## tantalum disilicide(10$\bar{1}$0) (P6$_4$22, #181), outer planes as cut: Si2/Si/Ta2/Si at depths of 0.0/0.7/1.4/2.2 Å
r2SCAN+rVV10//rev-vdW-DF2 results
remark: not checked against measurements
WF: 4.57 eV
lab value: TaSi2 (P6222): work function = 4.71 eV (298 K)

## dissociation of SiCl(OH) into Si(OH) and Cl in the gas phase
ωB97M-V//ωB97X-D3(BJ) results
remark: not checked against measurements
0 K bond dissociation energy: 4.74 eV

## gas-phase dissociative electron attachment e⁻ + GaCl2(OPh) → GaCl(OPh)⁻ + Cl
r2SCAN-D4//ωB97X-D3(BJ) results
remark: not checked against measurements
thermodynamic energy threshold E$_{thr}$ at 0 K: 1.11 eV

## NH$_3$* dissociation to NH$_2$* + H* at the (10$\bar{1}$1) surface of ruthenium
rev-vdW-DF2 results
TS N···H distance (bond cleavage): 1.40 angstrom
imaginary frequency of the transition state (magnitude, rigid slab): 1154 cm^-1
net QTAIM charge on the adsorbate in the transition state: -0.11 e
ZPE correction to the forward barrier: -0.17 eV

## rearranged form of bare β-Si3N4(0001), recoil ejection of N from the surface, kick 50° from the outward normal at a random open azimuth to the N atom, which has 2 N-Si bonds to the surface and is outermost, 1.50 nm² cell at 0 K, one trajectory after a recoil of 10.76 eV
r2SCAN molecular dynamics results
rise in potential energy 6.85 fs into the simulation: 1.80 eV
rise in potential energy 15.08 fs into the simulation: 5.26 eV
rise in potential energy 28.74 fs into the simulation: 6.93 eV
rise in potential energy 53.35 fs into the simulation: 8.25 eV

## 3C polytype of SiC (F-43m) in which aluminum substitutes for 0.926% of the carbon atoms (4.5×10²⁰ dopants per cm³), neutral dopants arranged periodically, fixed undoped r2SCAN cell, without spin-orbit interaction
TASK on r2SCAN geometries results
remark: not checked against measurements
computed mean energy of the in-gap dopant band (minority spin, VBM = 0): 1.33 eV
computed lowest energy of the in-gap impurity band in the minority-spin channel with respect to the valence band edge: 1.28 eV
computed top of the spin-down (minority) in-gap impurity band, referenced to the valence band top: 1.39 eV
percentage occupancy of the spin-down (minority) impurity band in the gap: 67 %
Al character of the minority-spin in-gap impurity band: 19 %
fraction of the minority-spin in-gap impurity band localized on the nearest neighbors of Al: 30 %

## lone scandium atom on a free-standing one-layer 1H-MoSe$_2$ membrane with one missing Se atom in the top face, adsorbed state for incidence from below
r2SCAN+rVV10 results
net Bader charge of Sc: 1.47 e
Sc magnetic moment (Hirshfeld): 0.55 Bohr magnetons
total spin moment of the cell: 3 Bohr magnetons
minimum Sc–Se distance: 2.44 angstrom

## molybdenum (Im$\bar{3}$m, #229), freestanding NW (wire axis ∥ [111], D = 1.18 nm), 19 atoms per unit cell, T = 300 K, transport along the wire axis
PBEsol on rescaled r2SCAN geometries results
remark: not checked against measurements
ballistic Landauer conductance: 19.5 G₀
ballistic conductance normalised to cross-sectional area: 1.40 ×10¹⁵ S/m²
per-area ballistic conductance ratio (G/A)/(G/A)_bulk: 1.09
fraction of bulk conductivity at the same constant scattering time: 0.717

## hydroxylated β-Ga2O3(010), with 5.8 terminal OH and 5.8 bridging OH per nm², band of the bend of OH bonded to Ga (mixed with the bend of OH bonded to two Ga; the 4th highest in wavenumber of 4 such; 2 modes per cell), 1.4 nm² cell
DFT (PBEsol) results
remark: not checked against measurements; rough, from few k-points
in-plane infrared intensity I$_x$ + I$_y$ per cell: 78 km/mol

## V$_3$GeN (Cmcm, #63), structure optimized with r2SCAN, axes chosen so that b > c > a
r2SCAN + Boltzmann transport with a constant mean free path results
remark: this method missed its lab check; a lower, magnetic state may exist; a component's sign depends on the scattering that is assumed
ordinary low-field Hall coefficient R$_H$ for B ∥ a at 295 K (negative for electrons): 0.552 ×10⁻¹⁰ m³/C
low-field ordinary Hall constant at 295 K for a field applied along the b direction (positive if hole-like): -0.938 ×10⁻¹⁰ m³/C
ordinary part of the weak-field Hall coefficient at 295 K for H//c (R$_H$ < 0 if electron-like): -3.03 ×10⁻¹⁰ m³/C
ordinary Hall coefficient R$_0$ in the weak-field limit at 295 K, averaged over directions (negative for electron-like carriers): -1.14 ×10⁻¹⁰ m³/C

## the gas-phase dissociation Ge(iPr)Cl3 → Ge(iPr)Cl2 + Cl
ωB97M-V//ωB97X-D3(BJ) results
remark: not checked against measurements
0 K bond dissociation energy: 4.01 eV

## gas-phase dissociation Sn(SMe)4⁻ → Sn(SMe)3⁻ + SMe
ωB97M-V//ωB97X-D3(BJ) results
remark: not checked against measurements
dissociation energy D_0: 1.02 eV

## an isolated pair of neutral N and Ag atoms, lowest electronic state found, head-on collision, by centre-of-mass energy
scalar-relativistic LDA results
remark: not checked against measurements
turning-point distance for a collision energy of 1 eV: 1.482 angstrom
turning-point distance for a collision energy of 3 eV: 1.405 angstrom
turning-point distance for a collision energy of 10 eV: 1.253 angstrom
turning-point distance for a collision energy of 30 eV: 1.062 angstrom
turning-point distance for a collision energy of 100 eV: 0.831 angstrom
turning-point distance for a collision energy of 300 eV: 0.635 angstrom

## gas-phase reaction Ru(CH2CHCH2)2(cod) → Ru(cyclo[CH2CH2CHCHCH2CHCHCH])(CH2CHCH2) + CH3CHCH2, cod: 1,5-cyclooctadiene
CCSD(T)//PBE0-D3(BJ) results
remark: the same calculation in ωB97M-V missed its lab check on main-group barriers
Eyring activation enthalpy at 298 K (single step): 263.3 kJ mol⁻¹

## AlN(0001) with Al on-top site coverages θ(NH$_2$) = 0.75 and θ(NH$_3$) = 0.25, band of the antisymmetric deformation of NH3 bonded to Al (mixed with the scissor of NH2 bonded to Al; 7 modes per cell), 1.0 nm² supercell
r2SCAN+rVV10 results
remark: the slab has an unscreened polarization field
min. harmonic freq. in the band: 1633 cm^-1
harmonic wave number of the uppermost mode in the band: 1680 cm^-1
ν̃_harm (E ⊥ surface): 1646 cm^-1
harmonic vibrational frequency (E ∥ surface): 1652 cm^-1

## magnesium- and tungsten-codoped wurtzite AlN, with 12.5% and 4.17% of cation sites occupied, respectively, unstressed, disorder represented by a single Al$_{40}$Mg$_6$W$_2$N$_{48}$ quasirandom cell
DFT (PBEsol) results
remark: not checked against measurements
unit-cell edge length a: 3.167 angstrom
c lattice parameter: 5.000 angstrom